| formula | symmetry | theory | C33 [GPa] | C44 [GPa] | Poisson's ratio (Voigt–Reuss–Hill average) | longitudinal sound velocity v$_l$ (polycrystalline) [km/s] | S-wave velocity of the polycrystalline material [km/s] | elastic Debye temperature θ$_D$ [K] |
|---|---|---|---|---|---|---|---|---|
| Sc4SiPS2 | I-4m2 | GGA-PBEsol | 230.1 | 48.43 | 0.227 | 7.336 | 4.360 | 548.6 |
| Pt$_5$Rh$_4$ | I4/mmm | r²SCAN | 386.9 | 124.7 | 0.330 | 4.882 | 2.459 | 336.0 |